Calculated properties

formula, case, functional, remark, result
Mo at the coincidence interface of Cu(111) with N-terminated TiN(111), "one solute atom per 0.66 nm², matched at 4:3 surface cells, rotated by 30°, TiN strained by -2.4% and -2.4%", RPBE, "the same calculation in r2SCAN missed its lab check; an idealized interface, with no sites tried inside the TiN; the two sides sheared, so it depends on the coverage", "free-surface minus interface segregation energy per solute atom (Rice-Wang, negative = embrittling), with the solute on the TiN fracture surface -0.40 eV"
interstitial O at the coincidence interface of Al-terminated θ-CuAl2(001) with O-terminated α-quartz SiO2(0001), "one solute atom per 1.08 nm², matched at 3:5 surface cells, rotated by 15°, SiO2 strained by 3.5% and -0.4%", r2SCAN, "this method missed its lab check; an idealized interface, with no sites tried inside the SiO2; the partner has distorted; the conductor would break within itself first; the fracture surfaces are metastable; the bare oxygen-rich face may have a lower form", "free-surface minus interface segregation energy per solute atom (Rice-Wang, negative = embrittling), with the solute on the CuAl2 fracture surface 0.38 eV"
Si→W substitution at the coincident-site-lattice interface of C54 TiSi2(001) and Ru(0001), "one solute atom per 0.79 nm², matched at 1:3 surface cells, rotated by 29.9°, Ru strained by 2% and 1.4%, with a the shortest axis and c the longest", PBEsol, "the same calculation in r2SCAN missed its lab check; an idealized interface, with no sites tried inside the Ru; the conductor would break within itself first", "free-surface minus interface segregation energy per solute atom (Rice-Wang, negative = embrittling), with the solute on the TiSi2 fracture surface -0.66 eV"
Ru at the Cu(111)/Ta-terminated rock-salt TaN(111) coincidence interface, "one solute atom per 0.72 nm², matched at 13:9 surface cells, rotated by 13.9°, TaN strained by -2.3% and -2.3%", PBEsol, "the same calculation in r2SCAN missed its lab check; an idealized interface, with no sites tried inside the TaN; the partner has distorted; the conductor would break within itself first", "free-surface minus interface segregation energy per solute atom (Rice-Wang, negative = embrittling), with the solute on the TaN fracture surface -0.11 eV"
Co substituting for Si at the (114)[1-10] symmetric tilt grain boundary in C11b WSi2, one solute atom per 0.82 nm², RPBE, not checked against measurements; the fracture surfaces are metastable, "Rice-Wang ΔW_sep per solute, most favorable free-surface site on either side of the fracture (< 0 embrittling) 1.56 eV"
Pd solute in the Σ19 (331)/[1-10] symmetrical tilt grain boundary of fcc Cu, one solute atom per 1.11 nm², r2SCAN, only its sign was checked against measurements, "Rice-Wang ΔW_sep per solute, most favorable free-surface site on either side of the fracture (< 0 embrittling) 0.06 eV; change in work of separation per area, solute in the most favourable surface site on either side of the fracture 0.01 J m-2"
Ni on the Al sublattice at the Σ5 (310)[001] symmetric tilt GB of θ-phase CuAl2, one solute atom per 0.91 nm², RPBE, not checked against measurements, "Rice-Wang ΔW_sep per solute, most favorable free-surface site on either side of the fracture (< 0 embrittling) 0.33 eV"
B-doped Σ19 (116)[1-10] symmetric tilt grain boundary in bcc W, one solute atom per 0.62 nm², RPBE, only its sign in r2SCAN was checked against measurements, "Rice-Wang ΔW_sep per solute, most favorable free-surface site on either side of the fracture (< 0 embrittling) 0.09 eV"